Calculations on Ni6 Pr3 Si2 (Im-3m) with PBEsol yield a volumetric mass density of 7.93 g/cm3, an energy above the lowest-energy combination of other phases of 28 meV per atom and a total density of states (TDOS) at EF of 0.54 per eV per atom.
With r²SCAN+rVV10, we obtain for CeZn5 (P6/mmm) (remark: the magnetic order is undecided) a magnetization M of 0.2 Bohr magnetons per atom.
With band alignment (HSE06, as a correction to r²SCAN+U), we obtain for a (0001)-oriented surface of Ba1 Ni1 O6 Te1 (P312) (remark: a learned potential puts a cut that couldn't be used 0.21 J/m² lower) a barrier height for electron injection from GaAs (HSE06) of 2.27 eV, a HSE06 VBO for holes coming from GaAs of -0.47 eV and a HSE06 limiting barrier height from GaAs at the most stable surface of -0.47 eV.
Calculations on the (001) surface of Cu2HgSnTe4 (I-42m) with RPBE (remark: relaxed again to a volume 9% larger than its try's) yield a H adsorption energy (RPBE) of 1.13 eV.
Calculations on Ga1 Pt6 Tb2 (C2/m) with r2SCAN (remark: 4f levels left out) yield a theoretical bandgap of 0.0 eV.
With HSE06, we obtain for Mg2 S3 Zn1 (Cmc2_1) a theoretical bandgap of 4.2 eV.
Calculations on a (312)-oriented surface of Be1 Fe2 Si1 (I4/mmm) with r2SCAN yield an E_vac − EF of 4.4 eV.
Calculations on F8 Sn3 (P2_1/c) with G₀W₀@r²SCAN, before the exciton yield a one-shot GW bandgap before subtracting the exciton binding energy of 6.19 eV.
With HSE06, we obtain for La2 O2 Se1 (P-3m1) a theoretical bandgap of 3.3 eV.
With r2SCAN, we obtain for Cu1 Mg1 O4 V1 (Cmcm) an ε∞ (r2SCAN) of 5.44.
With the study of a defect (r²SCAN, against HSE06's band edges), we obtain for Na at an interstitial site (Na_{i}) in δ-WO3 a mid-gap defect formation energy in the most favourable chemical-potential limit of -1.19 eV and a formation energy of interstitial Na at mid-gap, referenced to elemental Na of -3.87 eV.
With r²SCAN+rVV10, we obtain for a (10-1)-oriented surface of As3 Ge2 Hg2 P1 (C2) a specific surface energy of 0.7 J m-2.